scalar-relativistic Hartree-Fock gives the tin–lead neutral-atom pair in isolation (lowest state found, referenced to the free atoms) (remark: not checked against measurements; lacks spin-orbit coupling, which matters here) an interaction energy (2 Å apart) of 5.536 eV, an interaction energy (2.2 Å apart) of 1.893 eV and an interaction energy (2.4 Å apart) of 0.285 eV. DFT-LDA predicts that the tetragonal (P42/nmc) phase of ZrO2 doped with La on 6.25% of cation sites, with 1.56% of the O sites vacant for charge compensation (ε_xx = ε_yy = -3% referred to the polar phase's (111) plane, this phase's own lowest-energy orientation, one SQS realization, Zr30La2O63) (remark: not checked against measurements) has a mean optical permittivity of 5.50.